Simulation summary

crystal, system, method, remark, initial-state O 1s binding-energy shift (relative to its element's mean in the defect-free film) [eV], initial-state O 1s binding-energy shift (relative to the same atom without the defect) [eV]
amorphous InGaZnO4, "O atom (bonded to 2 In, 1 Ga and 1 Zn; 3.57 Å from the defect) at an O vacancy (charge 0; the missing O was bonded to 1 In, 1 Ga and 1 Zn; nearest metals Zn at 1.7 Å, Ga at 1.7 Å, In at 2.5 Å, Ga at 2.6 Å and In at 2.9 Å)", DFT-r2SCAN, not checked against measurements; a learned potential made the glass; includes a lasting rearrangement of the glass; with the core hole its sign may differ, -0.18, -0.23